DFT results

formula, space group, system, functional, remark, "near-Fermi-level density of states (DOS, window half-width ≈ 0.4 eV) [states/eV per atom]"
TiSnSe4, P-1, "Hf substituting for Sn, 1 in 4", HISS, "doubtful: the cells may differ in a second way, such as a distortion that only some of them made, so their differences needn't come from the stated change", 0.082